Calculated properties

crystal	space group	system	functional	remark	surface energy [J/m²]
orthorhombic ZrTa	Cmmm	(010) slab, thickness t = 7.2 Å	DFT (PBE)	doubtful: it includes the strain energy of another functional's geometry	1.61